Computed values

## SrMn3O4 (space group Pnma)
r²SCAN+U results
formation enthalpy: -2.21 eV per atom

## Fe₆WO₁₂ (space group R-3, No. 148)
r²SCAN results
formation enthalpy: -1.72 eV per atom